{"formula": "wurtzite CuH(11-20) surface", "case": "CuH-terminated, with CuH beneath, from the bulk band edges", "xc": "HSE06", "ionization potential [eV]": 4.98}
{"formula": "BeZnSn2As4(001) surface", "sg": "I-42m", "case": "terminated by half a plane of BeZn, with 2 As beneath, from the bulk band edges", "xc": "HSE06", "ionization potential [eV]": 5.37}
{"formula": "BaZn2Si2O7", "sg": "Cmcm", "case": "self-trapped hole", "xc": "r2SCAN", "trapping energy [eV]": 0.54, "energy level above the valence band maximum [eV]": 1.79, "lattice distortion energy [eV]": 1.25, "migration barrier [eV]": 0.11}
{"formula": "ZnNiP4O12(100) surface", "sg": "C2/c", "case": "O-terminated, with O and O beneath, from the bulk band edges", "xc": "HSE06", "ionization potential [eV]": 9.87}
{"formula": "BaSrCa2S4(110) surface", "sg": "Imma", "case": "BaSrCa2S4-terminated, with BaSrCa2S4 beneath, from the bulk band edges", "xc": "HSE06", "electron affinity χ [eV]": 1.96}
{"formula": "K2Nd(NO3)5·2H2O(110) surface", "sg": "Fdd2", "case": "terminated by O (out of O3H), with O, NO (out of NO2), half a plane of N, O (out of NO2), OH, O2H, K, NO2, O2H (out of O3H) and O2H beneath, from the bulk band edges", "xc": "HSE06", "remark": "4f levels left out", "ionization potential [eV]": 8.67}
{"formula": "YNb0.35Ta0.65O4", "sg": "C2/c", "case": "random alloy", "xc": "HSE06", "theoretical band gap in the presence of spin-orbit coupling [eV]": 5.34, "theoretical min. direct gap [eV]": 5.62, "theoretical bowing constant of the band gap [eV]": 1.06}
{"formula": "Na3Ag3W2O6F6", "sg": "R-3", "case": "Ni on W's site", "xc": "HSE06", "(3-/2-) triple acceptor level above the valence band [eV]": 2.42, "(3-/2-) triple acceptor level below the conduction band [eV]": 1.60, "(4-/3-) transition level above the valence band [eV]": 3.51, "(4-/3-) transition level below the conduction band [eV]": 0.51}
{"formula": "C15 GdIr2(100) surface", "case": "terminated by half a plane of Ir, with Gd beneath", "xc": "r2SCAN", "surface relaxation Δz of the outer Ir atoms (relative to the slab center, outward positive) [angstrom]": -0.21}
{"formula": "TlAlSiO4", "sg": "Pnma", "case": "interstitial H, in the growth that favours it most", "xc": "r2SCAN with HSE06 band edges", "formation energy at the VBM for charge state +1 [eV]": -2.23, "formation energy at the VBM for charge state -1 [eV]": 5.76}
{"formula": "B4 ZnO", "case": "Cl_O–F_O", "xc": "HSE06", "total magnetic moment in charge state +2 [μ_B]": 0}
{"formula": "CaCr2Al20", "sg": "Fd-3m", "case": "(100) surface, ending in Ca (out of CaAl4) over 4 Al and, on the other side, ending in 2 Al over 4 Al (out of CaAl4) and 2 Al", "xc": "r2SCAN", "mean E_surf [J/m²]": 1.09, "tensile surface stress averaged over both faces and all in-plane directions [N/m]": 2.4}